With DFT-HSE06, we obtain for a (111)-cut slab of Co1 Pt3 (approximately 11 Å thick, with Zn on the outermost Co sites) a net spin moment of 0.6 Bohr magnetons per atom. With r2SCAN+rVV10, we obtain for a neutral Ti vacancy in CaTi2Ga4 (I4/mmm) (28-atom cell) an electronic density of states near the Fermi level (within about 0.4 eV) of 0.717 states/eV per atom. With r2SCAN+SOC, we obtain for a C4 Mo2 Ta1 W1(112̄0) slab (P3m1) (4.4-Å-thick slab) (remark: doubtful: it includes the strain energy of another functional's geometry) a surface energy γ of 3.5 J m-2. With DFT-HSE06, we obtain for a P_O center in Cs1 O3 Rb1 Sn2 (R3̄m) (on 1 of 12 sublattice sites) a computed largest spacing between adjacent energy levels near the Fermi level of 0.803 eV and a largest local magnetic moment (spin contribution) of 0.162 μ_B. Calculations on an Al2 As2 Ga1 P1(100) slab (Immm) (3.6-Å-thick slab) with DFT-PBEsol yield an E_vac − E_VBM of 4.9 eV. With HISS, we obtain for TeO3 (R-3c) a computed minimum direct band gap of 3.857 eV. With DFT-r2SCAN, we obtain for a Ca6 F1 O5(010) slab (C2/m) (15.2-Å-thick slab) a surface energy γ of 1.2 J m-2. With DFT-HSE06, we obtain for an Y_Mg center in ilmenite-type MgTiO₃ (on 1 of 8 sublattice sites) an energy of substitution of -0.8 eV. Calculations on ordered Cd₀.₇₅Hg₀.₂₅Se₀.₅S₀.₅ (Amm2) with MS2 yield a volume per atom of 27 Å^3/atom. Calculations on HfFeB4 (Cmmm) with DFT (LDA) yield an electronic density of states near the Fermi level (within about 0.4 eV) of 0.352 states/eV per atom. With DFT-HSE06, we obtain for Au2 Ga2 Hf1 La1 (P6̄m2) a computed band gap of 0.0 eV. Calculations on a Si_C center in C1 Cs1 F1 O3 Pb1 (P6̄m2) (on 1 of 6 sublattice sites) with DFT-HSE06 (remark: doubtful: the cell's symmetry or starting geometry may have kept it from a lower structure) yield a mean dopant-site bond length (CN = 3) of 1.561 angstrom and a volume change per atom of 2.582 %. Calculations on a Bᵢ⁰ center in Ag2 Al4 Cu3 Ti1 (Cm) (supercell size: 30 atoms, reference: pure elements) with DFT-r2SCAN (remark: doubtful: it includes the strain energy of another functional's geometry) yield a formation energy of 1.1 eV. Calculations on a Pb4 Sn1 Te5(100) slab (I4/mmm) (4.5-Å-thick slab) with DFT-r2SCAN yield a conduction band minimum below the vacuum level of 3.6 eV. Calculations on Ir2 Np1 Si2 (Cmme) with r2SCAN+SOC (remark: not the ground state) yield an electronic density of states near the Fermi level (within about 0.4 eV) of 0.767 states/eV per atom, a largest local magnetic moment (spin contribution) of 3.356 μ_B and a maximum magnitude of the site-projected orbital moment of 1.751 μ_B. With MACE-MPA-0+D3(BJ) (machine-learned potential), we obtain for Al1 Mg3 O8 Sc1 Si1 (Cm) a G_VRH of 67.36 GPa, a Young's modulus E in the Hill approximation of 177.5 GPa, a maximum phonon frequency at Γ (simulation cell) of 979.9 cm-1, a mixing energy relative to Mg₃Sc₂SiO₈ and Mg₃Al₂SiO₈ in the Cm structure of 19.25 meV per atom, a Voigt-Reuss-Hill Poisson ratio ν_VRH of 0.318 and a longitudinal wave velocity of the polycrystalline aggregate of 8.586 km/s.